| crystal | case | theory | remark | result |
|---|---|---|---|---|
| Ir(111), with a quarter layer of O in fcc hollows (2×2) | I atom (bonded to Hf, and to 2 Ir of the surface; one of 2 alike) of intact adsorbed HfI4, coverage 0.98 per nm² | PBEsol ΔSCF on r2SCAN+rVV10 geometries | its lab check passed, but had no case like this; partly dissociated, with a bond stretched by over 18%; at best metastable, as a reacted form is lower; a bond of the surface opens | BE(I 3d5/2) relative to the Fermi edge with single-line experimental calibration 619.51 eV |
| amorphous Si3N4 surface with 4.3 NH2 and 4.3 NH groups per nm² | I atom (in HfI3; bonded to Hf; one of 3 alike) of reacted HfI4 (split into HfI3 (on N) and I (on Si)), at a coverage of 0.86/nm² | r2SCAN ΔSCF on r2SCAN+rVV10 geometries | its lab check passed, but had no case like this; one small patch, and a learned potential made the glass; the surface is metastable, as it has a lower form; other products may be lower | I 3d5/2 core-electron binding energy (CEBE) from the adsorbate-free substrate's vacuum level on a scale anchored to one measured line 622.43 eV |
| bare Ru(0001) | I atom (in I3Ti; bonded to Ti, and to 3 Ru of the surface; one of 3 alike) of reacted TiI4 (split into I3Ti (on Ru) and I (on Ru)), coverage 0.99 per nm² | PBEsol ΔSCF on r2SCAN+rVV10 geometries | its lab check passed, but had no case like this; other products may be lower | BE(I 3d5/2) relative to the Fermi edge with single-line experimental calibration 620.33 eV |
| clean RuAl(110) | I atom (in I3Ti; bonded to Ti, and to 2 Ru of the surface; one of 2 alike) of reacted TiI4 (split into I3Ti (on Al and Ru) and I (on Al and Ru)), at a coverage of 1.00/nm² | RPBE ΔSCF on r2SCAN+rVV10 geometries | its lab check passed, but had no case like this; other products may be lower | BE(I 3d5/2) relative to the Fermi edge with single-line experimental calibration 619.82 eV |
| bare (0001) surface of α-Al2O3 | I atom (bonded to Hf, and to Al of the surface; one of 3 alike) of intact adsorbed HfI4, at a coverage of 0.73/nm² | HSE06 ΔSCF on r2SCAN+rVV10 geometries | its lab check passed, but had no case like this; at best metastable, as a reacted form is lower | I 3d5/2 core-electron binding energy (CEBE) from the adsorbate-free substrate's vacuum level on a scale anchored to one measured line 624.95 eV |
| Cl-terminated Si(100)-(2×1) (one Cl per dimer atom) | I atom (in HfI3; bonded to Hf; one of 3 alike) of reacted HfI4 (split into ClHfI3 (with Cl from the slab, with no bond to the surface) and I (on Si)), at a coverage of 0.85/nm² | HSE06 ΔSCF on r2SCAN+rVV10 geometries | its lab check passed, but had no case like this; other products may be lower | I 3d5/2 core-electron binding energy (CEBE) from the adsorbate-free substrate's vacuum level on a scale anchored to one measured line 625.44 eV |